Computed values

In₄GaAlP₆ (space group Cm, #8) by DFT (PBEsol) -> calculated VBM–CBM gap 1.0 eV
NiAs-type BaO, -0.8% biaxial strain in the (11-20) plane by DFT-LDA -> median of the energy distribution of optical transitions 7.183 eV, E(ε) − E(0) 1.109 meV per atom, direction-averaged in-plane stress σ_ip (positive for tension) -1.137 GPa
B₂Sc₃N₄P (space group I-4m2, #119) by r2SCAN meta-GGA -> ρ 3.346 g cm⁻³, average nearest-neighbour interatomic distance 1.951 Å, a-axis length 3.198 Å, unit cell dimension c 23.63 Å, mean Sc-site bond distance (CN = 4) 2.073 Å
Mg2Y2MnS6 (space group C2/m) by MACE-MPA-0 (machine-learned potential) -> volume 21 Å³ per atom
Ni₄Pd₃ (space group I4/mmm, #139) by PBEsol+SOC -> calculated VBM–CBM gap 0.0 eV
ordered ScSbSe₁.₅Te₁.₅ (space group Imm2, #44) by PET-OMat-S (machine-learned potential) (remark: without LO-TO splitting) -> highest optical phonon frequency at Γ 249 cm⁻¹
ordered Hf₀.₅Zr₀.₂₅Ti₀.₂₅N (space group C2/m, #12), +3% biaxial strain in the (100) plane by r2SCAN meta-GGA -> volume 12 Å³ per atom
BaIn₂ (space group P6/mmm, #191) by DFT (PBEsol) -> frequency of the highest optical mode at Γ in the computed cell 146.8 cm⁻¹